Calculated properties

With DFT (LDA), we obtain for RbLiO (F-43m) a lowest zone-center optical phonon frequency (negative if imaginary) of 112.4 cm-1.

With SevenNet-l3i5 (machine-learned potential), we obtain for Pb2Sn2S3Se (Cm, No. 8) a lowest zone-center optical phonon frequency (negative if imaginary) of -28.39 cm-1.